DFT results

crystal  space group  theory  E_form [eV per atom]
Ge2 La5 Se2  #64  r2SCAN+rVV10  -1.44
Bi1 Na4 S8 Y3  #166  DFT (r2SCAN)  -1.83
Ag2 Au2 Ga1  #63  DFT (r2SCAN)  -0.06
Co3 Fe1  #51  DFT (r2SCAN)  -0.08
C8H20Cl4MoO2  #14  r2SCAN+rVV10  -0.43
C8H13ClN4O3  #5  r2SCAN+rVV10  -0.41
Ag1 Cs2 H6 Ir1  #164  DFT (r2SCAN)  -0.35
CmBS3  #33  DFT (r2SCAN)  -1.38
Na2AcPaSe4  P2/m  r2SCAN+rVV10  -1.71
Au12 Ca2 Cu5  #166  DFT (r2SCAN)  -0.26
Au2 In1 Zn2  #127  DFT (r2SCAN)  -0.16
Ga4 Ni3 Sr3  #160  DFT (r2SCAN)  -0.47
Ca2 Ga1 Zn2  #15  DFT (r2SCAN)  -0.38
Ba1 In3 Pt2  #12  DFT (r2SCAN)  -0.72
Cu1 Pd2 Sb1  #225  DFT (r2SCAN)  -0.28
Mo2 Nb1 V2  #166  DFT (r2SCAN)  -0.09
Ga9 Pt2 Tb3  #71  DFT (r2SCAN)  -0.78
Al1 Au4 Ca1  #63  DFT (r2SCAN)  -0.52
Au1 Pd5 Y6  #71  DFT (r2SCAN)  -0.89
Cr3 O8  #12  r2SCAN+U+rVV10  -1.61
As4 Cr1 La2 Pt3  #115  DFT (r2SCAN)  -0.98
Nb1 Pd2 Pt2  #12  DFT (r2SCAN)  -0.50
Hf1 Sc6 Zr5  #12  DFT (r2SCAN)  0.09
Al4 Ca3 Si6  #164  DFT (r2SCAN)  -0.36
O13 Tl2 V5  #107  r2SCAN+U  -2.17
Ag1 Ta2 Zn1  #35  DFT (r2SCAN)  0.05
Mg4 Pd15 Y1  #123  DFT (r2SCAN)  -0.54
Br1 F6 K3 Se1  #127  DFT (r2SCAN)  -2.27
Ba1 Ir1 Sn2  #63  DFT (r2SCAN)  -0.61
V3 W1  #71  DFT (r2SCAN)  -0.04
Pu2ICl3  C2/m  r2SCAN+U  -2.05
Au4 Ca3 Sn4  #71  DFT (r2SCAN)  -0.60